Simulation summary

Compound, Method, Remark, "Reaction energy relative to isolated adsorbed species, without coadsorbate interactions [eV]"
c-[CCHCH2CHCHCHCHCH]* + O* → c-[CCCH2CHCHCHCHCH]* + OH* on Rh(100), RPBE//rev-vdW-DF2, not checked against measurements, -0.21